HSE06 on r2SCAN geometries gives an O atom (bonded to 3 Ga; 3.16 Å from the defect) at interstitial H (charge -1; as H on metal; nearest metals Ga at 1.7 Å, Ga at 1.9 Å, Ga at 2.8 Å, Ga at 3.2 Å and Ga at 3.3 Å) in glassy Ga2O3 (remark: such values missed their lab check; a learned potential made the glass; usually not the lowest form at this charge) an oxygen-17 quadrupolar coupling C_Q of 6.75 MHz.
LAK on r2SCAN geometries predicts that an O atom (bonded to 2 Ga and 2 Zn; 3.06 Å from the defect) at interstitial H (charge -1; as a hydroxyl; nearest metals Ga at 2.4 Å, Zn at 2.7 Å, Ga at 2.7 Å, Ga at 3.0 Å and Zn at 3.1 Å) in amorphous gallium zinc oxide with an atomic Ga:Zn ratio of 2:1 (remark: such values missed their lab check; a learned potential made the glass; metals trap two of the electrons) has an oxygen-17 quadrupolar coupling C_Q of 3.72 MHz.
r2SCAN gives an O atom (bonded to 1 In and 2 Ga; 3.46 Å from the defect) at interstitial H (charge -1; as a hydroxyl; nearest metals Ga at 2.5 Å, In at 2.6 Å, In at 2.7 Å, In at 3.0 Å and In at 3.2 Å) in amorphous multicomponent oxide with In, Ga and Zn cations in a mole ratio of 2:3:1 (remark: such values missed their lab check; a learned potential made the glass; it may ionize in a larger cell; metals trap two of the electrons, and in HSE06 such forms are almost never as stable as charge +1) an oxygen-17 quadrupolar coupling C_Q of 4.40 MHz and a ηQ of 0.71.
LAK on r2SCAN geometries predicts that an O atom (bonded to 2 In and 1 Ga; 3.76 Å from the defect) at interstitial H (charge +1; as a hydroxyl; nearest metals Ga at 2.7 Å, In at 2.7 Å, In at 2.8 Å, In at 2.9 Å and In at 3.0 Å) in amorphous In-Ga-Zn oxide (In:Ga:Zn = 4:1:1) (remark: such values missed their lab check; a learned potential made the glass; includes a lasting rearrangement of the glass) has an oxygen-17 quadrupolar coupling C_Q of 3.42 MHz.
HSE06 on r2SCAN geometries gives an O atom (bonded to 3 In at 2.06 to 2.12 Å) in amorphous indium gallium oxide with an atomic In:Ga ratio of 1:1 (defect-free quenched configuration #5) (remark: such values missed their lab check; a learned potential made the glass) an oxygen-17 quadrupolar coupling C_Q of 5.76 MHz.
HSE06 on r2SCAN geometries gives an O atom (bonded to 5 Zn; 3.42 Å from the defect) at an O vacancy holding one H (charge +1; as H on metal; the missing O was bonded to 1 In and 3 Zn; nearest metals Zn at 1.8 Å, Zn at 2.0 Å, In at 2.4 Å, Zn at 2.5 Å and Zn at 3.0 Å) in amorphous In-Zn oxide (In:Zn = 1:3) (remark: such values missed their lab check; a learned potential made the glass; the sign means little, as η is near 1) an oxygen-17 quadrupolar coupling C_Q of -1.39 MHz.
LAK on r2SCAN geometries predicts that an O atom (bonded to 1 In, 1 Ga and 1 Zn; 3.31 Å from the defect) at an O vacancy (charge 0; the missing O was bonded to 3 In; nearest metals In at 1.7 Å, In at 2.0 Å, In at 2.3 Å, Ga at 3.0 Å and Ga at 3.5 Å) in amorphous multicomponent oxide with In, Ga and Zn cations in a mole ratio of 3:2:1 (remark: such values missed their lab check; a learned potential made the glass; the sign means little, as η is near 1) has an oxygen-17 quadrupolar coupling C_Q of 4.05 MHz.
HSE06 on r2SCAN geometries predicts that an O atom (neighbours Ga at 1.85 Å (which has 4 O), Ga at 1.94 Å (5 O), Zn at 2.08 Å (4 O); 2.45 Å from the defect) at interstitial H (charge -1; as H on metal; nearest metals Ga at 1.6 Å, Zn at 1.9 Å, Ga at 3.0 Å, Ga at 3.2 Å and Ga at 3.2 Å) in amorphous gallium zinc oxide with an atomic Ga:Zn ratio of 5:1 (remark: such values missed their lab check; a learned potential made the glass; usually not the lowest form at this charge) has an oxygen-17 quadrupolar coupling C_Q of 4.91 MHz and a ηQ of 0.73.
r2SCAN predicts that an O atom (bonded to 1 In and 2 Ga; 3.80 Å from the defect) at an O vacancy holding one H (charge +1; as H on metal; the missing O was bonded to 1 In, 1 Ga and 1 Zn; nearest metals Ga at 1.9 Å, In at 2.1 Å, Zn at 2.2 Å, Ga at 3.5 Å and Zn at 3.6 Å) in amorphous multicomponent oxide with In, Ga and Zn cations in a mole ratio of 1:4:1 (remark: such values missed their lab check; a learned potential made the glass) has an oxygen-17 quadrupolar coupling C_Q of 4.82 MHz and a ηQ of 0.25.
HSE06 on r2SCAN geometries gives an O atom (bonded to 4 In at 2.09 to 2.45 Å) in glassy In2O3 (defect-free quenched configuration #7) (remark: such values missed their lab check; a learned potential made the glass; the sign means little, as η is near 1) an oxygen-17 quadrupolar coupling C_Q of -2.94 MHz.
LAK on r2SCAN geometries gives an O atom (bonded to 3 In and 2 Zn; to 3 In and 1 Zn without the defect; 2.77 Å from the defect) at an O vacancy holding two H (charge +2; as one H on metal and a hydroxyl; the missing O was bonded to 2 In and 2 Zn; nearest metals Zn at 2.2 Å, In at 2.2 Å, Zn at 2.3 Å, In at 2.6 Å and In at 2.9 Å) in amorphous indium zinc oxide with an atomic In:Zn ratio of 2:1 (remark: such values missed their lab check; a learned potential made the glass; includes a lasting rearrangement of the glass) an oxygen-17 quadrupolar coupling C_Q of -1.19 MHz.
HSE06 on r2SCAN geometries gives an O atom (bonded to 2 In and 1 Zn at 1.94 to 2.18 Å) in amorphous multicomponent oxide with In, Ga and Zn cations in a mole ratio of 5:1:6 (defect-free quenched configuration #5) (remark: such values missed their lab check; a learned potential made the glass) an oxygen-17 quadrupolar coupling C_Q of 3.31 MHz.